{"compound": "a-SiO₂ (4.1 OH/nm²)", "system": "band of the symmetric C-H stretch of CH2 bonded to two C (mixed with the symmetric C-H stretch of CH3 bonded to C; one mode per cell) at the reacting site after the step O-H* + O-Si(nPr)Cl2* → (O)2Si(nPr)Cl* + HCl (earlier: Si(nPr)Cl3 binds at O-H and loses Cl as HCl), 1.5 nm² surface cell", "method": "r2SCAN+rVV10", "remark": "one small patch, and a learned potential made the glass; the product may have lower forms", "mean length of the stretching bonds [Å]": 1.095, "Cartesian force constant between the bond's two atoms (along the bond) [eV/Å²]": 29.1, "share of the named motion in the band [%]": 74}